DFT results

Formula  Space group  Theory  Result
cubic Co4B6O13  I-43m  r2SCAN+U shifted to the HSE06 gap  photon energy hν at the 10 per micron onset of direct absorption 5.07 eV; direct contribution to the absorption coefficient at 589 nm 0.00 per μm; maximum theoretical PV efficiency for a 0.5-micrometer-thick absorber (direct absorption only) 0.0 %
cubic BaSrCaMoO6  F-43m  r2SCAN shifted to the HSE06 gap  photon energy hν at the 10 per micron onset of direct absorption 4.02 eV; direct contribution to the absorption coefficient at 589 nm 0.00 per μm; maximum theoretical PV efficiency for a 0.5-micrometer-thick absorber (direct absorption only) 0.4 %
cubic Li4ScF7  F-43m  r2SCAN shifted to the HSE06 gap  photon energy hν at the 10 per micron onset of direct absorption 9.69 eV; direct contribution to the absorption coefficient at 589 nm 0.00 per μm; maximum theoretical PV efficiency for a 0.5-micrometer-thick absorber (direct absorption only) 0.0 %
cubic Sr2ZrTiO6  Fm-3m  r2SCAN shifted to the HSE06 gap  photon energy hν at the 10 per micron onset of direct absorption 4.68 eV; direct contribution to the absorption coefficient at 589 nm 0.00 per μm; maximum theoretical PV efficiency for a 0.5-micrometer-thick absorber (direct absorption only) 0.0 %
Ca3Mo2Si3O12  Ia-3d  r2SCAN+U shifted to the HSE06 gap  photon energy hν at the 10 per micron onset of direct absorption 6.28 eV; direct contribution to the absorption coefficient at 589 nm 0.00 per μm; maximum theoretical PV efficiency for a 0.5-micrometer-thick absorber (direct absorption only) 0.2 %
rhombohedral K2NaVF6  R-3m  r2SCAN+U shifted to the HSE06 gap  photon energy hν at the 10 per micron onset of direct absorption 7.62 eV; direct contribution to the absorption coefficient at 589 nm 0.00 per μm; maximum theoretical PV efficiency for a 0.5-micrometer-thick absorber (direct absorption only) 0.2 %
cubic Rb2KScH6  Fm-3m  r2SCAN shifted to the HSE06 gap  photon energy hν at the 10 per micron onset of direct absorption 4.42 eV; direct contribution to the absorption coefficient at 589 nm 0.00 per μm; maximum theoretical PV efficiency for a 0.5-micrometer-thick absorber (direct absorption only) 0.0 %
cubic Fr2KYAt6  Fm-3m  r2SCAN shifted to the HSE06 gap + SOC  photon energy hν at the 10 per micron onset of direct absorption 3.12 eV; direct contribution to the absorption coefficient at 589 nm 0.00 per μm; maximum theoretical PV efficiency for a 0.5-micrometer-thick absorber (direct absorption only) 5.7 %
cubic Mg3MnO4  Pm-3m  r2SCAN+U shifted to the HSE06 gap  photon energy hν at the 10 per micron onset of direct absorption 5.40 eV; direct contribution to the absorption coefficient at 589 nm 0.00 per μm; maximum theoretical PV efficiency for a 0.5-micrometer-thick absorber (direct absorption only) 0.0 %
pyrochlore Sm2Sn2O7  -  r2SCAN shifted to the HSE06 gap  photon energy hν at the 10 per micron onset of direct absorption 5.73 eV; direct contribution to the absorption coefficient at 589 nm 0.00 per μm; maximum theoretical PV efficiency for a 0.5-micrometer-thick absorber (direct absorption only) 0.0 %
SrPdO(AsO4)  C2/c  r2SCAN shifted to the HSE06 gap  photon energy hν at the 10 per micron onset of direct absorption 1.60 eV; maximum theoretical PV efficiency for a 0.5-micrometer-thick absorber (direct absorption only) 27.9 %
Ba2Ag(BO3)2  C2/m  r2SCAN shifted to the HSE06 gap  photon energy hν at the 10 per micron onset of direct absorption 2.05 eV; maximum theoretical PV efficiency for a 0.5-micrometer-thick absorber (direct absorption only) 20.4 %
BGO (Bi4Ge3O12)  -  r2SCAN shifted to the HSE06 gap + SOC  photon energy hν at the 10 per micron onset of direct absorption 4.70 eV; direct contribution to the absorption coefficient at 589 nm 0.00 per μm; maximum theoretical PV efficiency for a 0.5-micrometer-thick absorber (direct absorption only) 0.0 %
cubic Dy3Ga5O12  Ia-3d  r2SCAN shifted to the HSE06 gap  photon energy hν at the 10 per micron onset of direct absorption 6.09 eV; direct contribution to the absorption coefficient at 589 nm 0.00 per μm; maximum theoretical PV efficiency for a 0.5-micrometer-thick absorber (direct absorption only) 0.0 %
cubic Cs2KMoF6  Fm-3m  r2SCAN+U shifted to the HSE06 gap  photon energy hν at the 10 per micron onset of direct absorption 8.36 eV; direct contribution to the absorption coefficient at 589 nm 0.00 per μm; maximum theoretical PV efficiency for a 0.5-micrometer-thick absorber (direct absorption only) 0.0 %
LiTl2GaF6  Fm-3m  r2SCAN shifted to the HSE06 gap  photon energy hν at the 10 per micron onset of direct absorption 5.48 eV; direct contribution to the absorption coefficient at 589 nm 0.00 per μm; maximum theoretical PV efficiency for a 0.5-micrometer-thick absorber (direct absorption only) 0.0 %
cubic Rb3HSe  Pm-3m  r2SCAN+rVV10 shifted to the HSE06 gap  photon energy hν at the 10 per micron onset of direct absorption 4.05 eV; direct contribution to the absorption coefficient at 589 nm 0.00 per μm; maximum theoretical PV efficiency for a 0.5-micrometer-thick absorber (direct absorption only) 1.5 %
Ce2Zr2O7  Fd-3m  r2SCAN+U shifted to the HSE06 gap  photon energy hν at the 10 per micron onset of direct absorption 6.55 eV; direct contribution to the absorption coefficient at 589 nm 0.00 per μm; maximum theoretical PV efficiency for a 0.5-micrometer-thick absorber (direct absorption only) 1.7 %
cubic Rb4KNp3O12  Im-3m  r2SCAN shifted to the HSE06 gap  photon energy hν at the 10 per micron onset of direct absorption 4.23 eV; direct contribution to the absorption coefficient at 589 nm 0.00 per μm; maximum theoretical PV efficiency for a 0.5-micrometer-thick absorber (direct absorption only) 0.2 %
cubic AcAu3Sc4O12  Im-3  r2SCAN shifted to the HSE06 gap  photon energy hν at the 10 per micron onset of direct absorption 3.89 eV; direct contribution to the absorption coefficient at 589 nm 0.00 per μm; maximum theoretical PV efficiency for a 0.5-micrometer-thick absorber (direct absorption only) 1.0 %
cubic Rb2NaAsF6  Fm-3m  r2SCAN shifted to the HSE06 gap  photon energy hν at the 10 per micron onset of direct absorption 6.12 eV; direct contribution to the absorption coefficient at 589 nm 0.00 per μm; maximum theoretical PV efficiency for a 0.5-micrometer-thick absorber (direct absorption only) 0.0 %
monoclinic Hg2Ta2F11  C2/c  r2SCAN shifted to the HSE06 gap  photon energy hν at the 10 per micron onset of direct absorption 1.48 eV; maximum theoretical PV efficiency for a 0.5-micrometer-thick absorber (direct absorption only) 32.2 %
rhombohedral TlMg(SO4)2  R-3  r2SCAN shifted to the HSE06 gap  photon energy hν at the 10 per micron onset of direct absorption 1.00 eV; maximum theoretical PV efficiency for a 0.5-micrometer-thick absorber (direct absorption only) 22.7 %
trigonal Pa(SO4)2I  P-3m1  r2SCAN shifted to the HSE06 gap  photon energy hν at the 10 per micron onset of direct absorption 1.95 eV; maximum theoretical PV efficiency for a 0.5-micrometer-thick absorber (direct absorption only) 22.2 %